Computed values

r2SCAN predicts that a symmetric Σ7 (321)[-111] tilt grain boundary in RuAl (CsCl structure) decorated with Cu on Ru sites (number of solute atoms per unit GB area = 3.0 nm⁻²) has a smallest distance between an copper atom and any aluminum atom of 2.43 Å, a smallest distance between an copper atom and any ruthenium atom of 2.72 Å, a net Bader charge of the Cu solute atom of -1.23 e and an expansion normal to the boundary relative to the clean boundary of -0.08 Å.